Compound; Symmetry; System; Functional; Result; experiment
LaCuO3; R-3c, rhombohedral; point defect Mo_Cu, sublattice concentration 1/8; r2SCAN meta-GGA; "cell length a 5.567 Å; length of lattice vector c 13.29 Å; average bond length at the dopant site (6 nearest neighbors) 1.901 Å; relative change in mean atomic volume 3.781 %"; -
Mg4Au3Cu; R-3m, rhombohedral; point defect Pt_Au (14-fold site), sublattice concentration 1/12; r2SCAN meta-GGA; "cell length a 4.559 Å; length of lattice vector c 22.43 Å; average bond length at the dopant site (14 nearest neighbors) 2.948 Å; relative change in mean atomic volume -0.810 %"; -
Ba2LaTaO6; C2/m, monoclinic; point defect Mn_Ta, sublattice concentration 1/4; HSE06 hybrid DFT; "cell length a 10.45 Å; lattice parameter b 6.042 Å; length of lattice vector c 6.125 Å; average bond length at the dopant site (6 nearest neighbors) 1.914 Å; relative change in mean atomic volume -1.477 %"; -
pentaniobium trisilicide (Nb5Si3); Fmmm, orthorhombic; point defect Fe_Si (site 1 of 3), sublattice concentration 1/12; r2SCAN meta-GGA; "cell length a 9.325 Å; lattice parameter b 9.327 Å; length of lattice vector c 11.88 Å; average bond length at the dopant site (10 nearest neighbors) 2.785 Å; relative change in mean atomic volume 0.320 %"; -
Co2PdSi2; P4/mbm, tetragonal; point defect Ge_Si, sublattice concentration 1/12; r2SCAN meta-GGA; "cell length a 6.643 Å; length of lattice vector c 2.632 Å; average bond length at the dopant site (11 nearest neighbors) 2.512 Å; relative change in mean atomic volume 0.831 %"; -
Li2BeSi; Imm2, orthorhombic; -; DFT (PBEsol); "cell length a 4.054 Å; lattice parameter b 4.055 Å; length of lattice vector c 5.732 Å; density 1.796 g/cc; ⟨d_NN⟩ 2.482 Å; Si–neighbour distance averaged over the 8 closest atoms 2.483 Å"; -
Sn2TiO4; P42/mbc, tetragonal; point defect As_Ti, sublattice concentration 1/4; r2SCAN meta-GGA; "cell length a 8.515 Å; length of lattice vector c 5.947 Å; average bond length at the dopant site (6 nearest neighbors) 1.928 Å; relative change in mean atomic volume -0.027 %"; -
CdSnBi2; I-42d, tetragonal; -; r2SCAN meta-GGA; "cell length a 6.764 Å; length of lattice vector c 13.38 Å; density 7.044 g/cc; ⟨d_NN⟩ 2.912 Å; closest atom–atom distance 2.905 Å"; -
HgSbTeI; Cm, monoclinic; -; HSE06 hybrid DFT; "cell length a 12.20 Å; lattice parameter b 4.284 Å; length of lattice vector c 5.697 Å; density 6.470 g/cc; ⟨d_NN⟩ 2.882 Å; conventional unit cell angle β 96.02 degrees"; -
WGe2; I4/mmm; -; r2SCAN meta-GGA; "cell length a 3.323 Å; length of lattice vector c 8.184 Å"; a = 3.337, c = 8.276 Å (MoSi2 type, W-rich limit of homogeneity range, quenched from 77 kbar synthesis, X-ray powder diffraction)
Y2Sc4InN7; R-3m, rhombohedral; point defect Lu_Sc (site 2 of 2), sublattice concentration 1/12; r2SCAN meta-GGA; "cell length a 3.299 Å; length of lattice vector c 56.01 Å; average bond length at the dopant site (6 nearest neighbors) 2.337 Å; relative change in mean atomic volume 0.756 %"; -
Nb6WPd; I4/mmm, tetragonal; point defect Ti_Nb (next to 12 Nb, 1 Pd and 1 W), sublattice concentration 1/24; r2SCAN meta-GGA; "cell length a 4.599 Å; length of lattice vector c 13.09 Å; average bond length at the dopant site (14 nearest neighbors) 3.018 Å; relative change in mean atomic volume -0.258 %"; -
PtIn5; I4/mcm, tetragonal; -; r2SCAN meta-GGA; "cell length a 7.107 Å; length of lattice vector c 10.99 Å; density 9.205 g/cc; ⟨d_NN⟩ 2.884 Å; closest atom–atom distance 2.747 Å"; -
Cs2CaCd2S4; C2/m, monoclinic; -; HSE06 hybrid DFT; "cell length a 16.16 Å; lattice parameter b 4.244 Å; length of lattice vector c 8.144 Å; density 4.116 g/cc; ⟨d_NN⟩ 2.789 Å; conventional unit cell angle β 107.8 degrees"; -
Cd4AsSe2I; I-4; -; HSE06 hybrid DFT; "cell length a 6.302 Å; length of lattice vector c 12.63 Å; density 5.360 g/cc; ⟨d_NN⟩ 2.661 Å; Cd–neighbour distance averaged over the 3 closest atoms 2.642 Å"; -
Ba2SrIn; P4/mmm, tetragonal; -; DFT (PBEsol); "cell length a 4.253 Å; length of lattice vector c 10.21 Å"; -